According to PBEsol ΔSCF on r2SCAN+rVV10 geometries, an O atom (bonded to C, and to Ga of the surface) of intact adsorbed W(CO)6 on bare GaN(10-10) (coverage 1.01 per nm²) (remark: its lab check passed, but had no case like this; at best metastable, as a reacted form is lower) has an O 1s BE (vs. E_vac of the adsorbate-free surface, one-point calibration to experiment) of 536.96 eV.

At the r2SCAN-D4//ωB97X-D3(BJ) level, gaseous FeCpMe(CO)2 (name: dicarbonyl(cyclopentadienyl)(methyl)iron) (remark: not checked against measurements) shows a VIE of 7.69 eV, a first adiabatic ionization energy of 7.52 eV and an anion vertical detachment energy of 0.95 eV.

According to HSE06, a Ti atom occupying a Mg lattice site paired with a missing O atom (Ti_Mg–v_O) in magnesium oxide (charge 0, spin 1, about C4v symmetry, nucleus: Mg with 5 O at 2.09 to 2.12 Å, 2.9 Å from the atom with the most spin, mean of 4 alike) (remark: the isotropic part lacks core polarization) has an isotropic hyperfine constant a(²⁵Mg) of -1.52 MHz and an anisotropic ²⁵Mg hyperfine coupling constant b (A∥ = a + 2b) of -0.46 MHz.

At the LDA on r2SCAN+rVV10 geometries level, a short-circuited RuAl(001)/Al0.67Sc0.33N(0001)/RuAl(001) capacitor with a wurtzite film and Ru-terminated electrodes (8 cation planes thick, ordered alloy with zigzag chains of the rarer cation, CsCl-type RuAl strained to fit the film, abrupt single-domain model, polarized from bottom to top, with one N moved from the film's outermost layer into the electrode at the bottom interface, one per 83 Å², neutral cell) (remark: not checked against measurements; the electrode is strained by up to 5.5%) shows a net energy of relocating that N atom into the electrode of 1.40 eV.

According to r2SCAN+rVV10, the ligand transfer F* + In(CH3)3 → CH3* + InF(CH3)2, which hands CH3 to a top Hf atom (originally bonded to 6 F) on HfF4(100) (1.52 nm² cell) (remark: not checked against measurements) has an energy of the lowest-energy bound state located relative to the separated reactants of -1.70 eV and a reaction energy from the deepest bound state found to the separated products of 2.67 eV.

At the HSE06 level, monoclinic (P21/c) ZrO2 with Ba on 6.25% of the cation sites and Ta on 12.5% of the cation sites (stress-free, one quasi-random Zr26Ta4Ba2O64 cell) (remark: not checked against measurements; the monoclinic phase is strongly distorted) shows a shortest pseudocubic lattice parameter of 5.167 Å, an intermediate-length cell edge in the pseudocubic setting of 5.217 Å and a longest cell edge in the pseudocubic setting of 5.436 Å.

At the HSE06 level, a Be atom occupying a Si lattice site paired with a P atom occupying a C lattice site (Be_Si–P_C) in 4H-silicon carbide (4H polytype, charge 0, spin 1/2, on the hexagonal site of Si and the quasi-cubic site of C, about C1 symmetry, nucleus: Si with 4 C at 1.86 to 1.90 Å, 4.56 Å from the atom with the most spin) (remark: the isotropic part lacks core polarization) shows an isotropic ²⁹Si hyperfine parameter A_iso of -9.61 MHz and a ²⁹Si anisotropic HFCC A_aniso (A∥ = A_iso + 2A_aniso) of -2.89 MHz.

At the PBEsol level, W diffusion along the coincidence interface of Mo(110) with Si-terminated 3C-SiC(111) (matched at 6:5 surface cells, rotated by 19.5°, SiC strained by 2.3% and 0.2%) (remark: the same calculation in r2SCAN missed its lab check; an idealized interface) shows a ΔE_sub of W relative to the most stable W state there of 0.00 eV, an E(W_Mo + V_Mo pair) − E(most stable W state there) of 1.18 eV and an energy penalty for W as an interstitial or interstitialcy relative to its most stable state there of 2.12 eV.

According to HSE06, La on Hf's site next to Mg on Hf's site in HfZrO4 (Pc) (polar orthorhombic phase, Hf and Zr in alternate (001) planes, charge 0, spin 1/2, about C1 symmetry, nucleus: Hf with 8 O at 2.04 to 2.58 Å, 2.58 Å from the atom with the most spin) (remark: a lower, rearranged state exists; the isotropic part lacks core polarization) has a principal component of A(¹⁷⁷Hf) with the smallest absolute value of -10.2 MHz, an intermediate-magnitude principal value of the ¹⁷⁷Hf hyperfine tensor of -11.0 MHz and a largest-magnitude principal value of the ¹⁷⁷Hf hyperfine tensor of -12.1 MHz.

According to RPBE on r2SCAN geometries, a Ca interstitial defect (Ca_i) in Ta5N6 (P63/mcm) (remark: not checked against measurements) has a dissolution energy of Ca, referenced to bulk Ca of 0.55 eV.

At the detailed balance with unit sticking on rev-vdW-DF2 level, AlClI2 adsorbed on Al-terminated NiAl(100) (remark: this method missed its lab check on binding energies; some starts fell apart, so it may be short-lived) shows a log10 k_des (s⁻¹) at 200 °C of -14.5, a log10 k_des (s⁻¹) at 300 °C of -9.1 and a log10 k_des (s⁻¹) at 400 °C of -5.2.

At the r2SCAN level, Mg substituting for Si at the (011) twin boundary in MnP-type NiSi (substituting for Si 2.0 Å from the boundary plane, one solute atom per 0.66 nm²) (remark: not checked against measurements) shows a segregation energy relative to a substitutional site in bulk NiSi (negative = favorable segregation) of 0.18 eV.

At the LAK on r2SCAN geometries level, a Zn atom (bonded to 4 O at 1.94 to 2.05 Å) (the lower in coupling of 2 such) in amorphous In-Ga-Zn-O (In:Ga:Zn = 1:3:6) (defect-free, quenched sample 7) (remark: such values missed their lab check; a learned potential made the glass) shows a ⁶⁷Zn quadrupole coupling constant (C_Q) of 9.4 MHz.

At the HSE06-D3(BJ)//r2SCAN+rVV10 level, the etch step *GaCl + Cl2(g) → *GaCl-Cl + Cl (on 1 P), where Cl is shared with Ga (Cl2 splitting its Cl-Cl bond; once the site has reacted with 1 Cl2) on clean GaP(110) (1.25 nm² cell) (remark: not checked against measurements; a barrierless path may exist; a higher saddle may lie on the way; a lower path may exist; the molecule first splits at other atoms; the saddle covers only a later part of the step; the saddle covers only part of the step) shows a reverse activation barrier of 0.07 eV.

At the ωB97X-D3(BJ) level, the reactant complex of the gas-phase silylation Cu(iPr-amd) + Si2Cl6 → Cu(SiCl3) + SiCl3N(C(CH3)(NCH(CH3)2))(CH(CH3)2) (singlet; iPr-amd: N,N'-diisopropylacetamidinate) shows a S − S(separated reactants) at 298 K and 1 bar of -206.1 J/(mol K), a Cu···Cl separation in the shorter of the additional bonds joining the reactants of 2.25 Å, a Mayer bond order of the shorter additional Cu-Cl bond between the two reactants of 0.52, a Cu–Cl bond length for the longer additional bond between the two reactants of 2.51 Å, a Cu–Cl Mayer bond order (longer extra bond linking the reactants) of 0.26 and an overall charge on the first reactant's atoms by Hirshfeld (stockholder) partitioning of 0.35 e.

At the PBEsol on HSE06 geometries level, Sb on Si's site next to Te on Si's site in diamond cubic Si (Fd-3m) (charge 0, spin 1/2, about C3v symmetry, nucleus: Si with 4 Si at 2.34 to 2.36 Å, 5.75 Å from the atom with the most spin, mean of 3 alike) (remark: the cell is far too small for this state) shows an atomic spin population (Voronoi partitioning) of 0.005 electrons.

According to r2SCAN on r2SCAN+rVV10 geometries, γ-InSe (R3m) with 2 at.% of the Se sublattice occupied by P (3.4×10^20 cm^-3) (bulk layered crystal, periodic array of neutral dopants, site beside 3 In (in its layer's lower half, along z), at the undoped r2SCAN+rVV10 lattice, site symmetry 3m, no spin-orbit coupling) (remark: the same calculation in HSE06 missed its lab check; another form is close in energy, and other methods may prefer it) has an optical band gap widening of 0.388 eV, a hole Drude effective mass of 0.496 m₀ and an unscreened Drude plasma energy of 0.971 eV.

At the rev-vdW-DF2 with spin-orbit coupling level, bilayer GeI2 (parallel, AbC BcA stacking) (sites lettered from the bottom, anions in capitals) (remark: not checked against measurements) shows a valence band maximum at 0.23 of the way from Γ to M relative to the upper vacuum level of -5.865 eV, a layer 1 contribution to the VBM (layers counted from the bottom) of 50 %, a layer 2 contribution to the VBM (layers counted from the bottom) of 50 %, a Γ-valley conduction band edge E_c relative to the vacuum level on the upper side of -3.961 eV, a proportion of the conduction-band-edge state localised in layer 1 from the bottom of 50 % and a proportion of the conduction-band-edge state localised in layer 2 from the bottom of 50 %.

According to r2SCAN on HSE06 geometries, a Sc atom occupying a Zr lattice site paired with a missing O atom (Sc_Zr–v_O) in monoclinic zirconia (P21/c) (charge +2, spin 1/2, on the O site with 3 Zr at a mean 2.09 Å, about C1 symmetry, nucleus: O with 2 Zr at 2.05 to 2.18 Å and 1 Sc at 2.11 Å, 2.51 Å from the atom with the most spin) has a ¹⁷O C_Q of 1.98 MHz and an atomic spin population (Voronoi partitioning) of 0.148 electrons.

According to RPBE at r2SCAN's lattice, a C atom occupying a P lattice site paired with a C atom occupying a P lattice site (C_P–C_P) in indium phosphide (charge +2, Cs symmetry) has a carbon–carbon bond distance in the defect centre (cell of 64 sites, Brillouin zone sampled at one point) of 1.269 Å.

At the r2SCAN level, an O atom (bonded to 3 In and 1 Zn; 2.82 Å from the defect) at interstitial H (charge -1; as H on metal; nearest metals In at 1.8 Å, In at 1.9 Å, In at 3.0 Å, In at 3.4 Å and Zn at 3.7 Å) in In-Zn-O in the amorphous phase (In:Zn at. ratio 2:1) (remark: such values missed their lab check; a learned potential made the glass; usually not the lowest form at this charge; includes a lasting rearrangement of the glass) shows a ¹⁷O QCC (C_Q) of 2.31 MHz and a quadrupole asymmetry parameter η of 0.88.

At the r2SCAN+rVV10//rev-vdW-DF2 level, CHOH(ad) on a Mo(110) slab preloaded with 2.3 acac ligands per nm² (1.75 nm² cell, acac: acetylacetonate) (remark: the same calculation in rev-vdW-DF2 missed its lab check on clean surfaces; the layer has a lower arrangement that the search missed) shows an energy of formation from CH4(g), H2O(g) and H2(g) of 1.16 eV.

At the HSE06 level, V_O defect in the interface region of a-Al2O3 on a-SiO2 (1.2 Å into the amorphous Al2O3 from interface 2) (remark: one site in one model; shallow levels aren't counted; a lower structure may be missing) shows a stable charge state q at E_F = E_V (amorphous Al2O3) of 2 e and a q(E_F = E_CBM), a-Al2O3 of -2 e.

At the r2SCAN+rVV10 level, Nb_3 on clean Ge(100)-p(2×2) with buckled dimers (lowest heaped or upright form) (remark: may include a change of the surface itself; an atom lies within the surface) shows a minimum Nb–Nb distance within the cluster of 2.52 Å, a d_min to surface Ge of 2.67 Å, a Q_Bader of the cluster of 2.43 e, a net spin magnetization of the cluster by Hirshfeld partitioning of 0.0 μB and a cluster–support adhesion energy, E_adh (gas-phase cluster fixed in the adsorbed geometry as reference, positive for binding) of 11.51 eV.